SrCu3, (11-20) film, about 10 Å thick, with Au for the outermost Cu | HSE06 | electron work function 3.27 eV
ZnAgAu2, thin (110)-oriented layer, thickness ≈ 10 Å, Cu substituted for the outermost Ag | PBEsol (remark: doubtful) | electron work function 4.71 eV
monoclinic Sn4Pt3(001) surface (C2/m), t_film = 10.8 Å | HSE12s | electron work function 4.60 eV
Ga3Zr5, thin (101)-oriented layer, thickness ≈ 7 Å, In substituted for the outermost Ga | HSE06 | electron work function 3.85 eV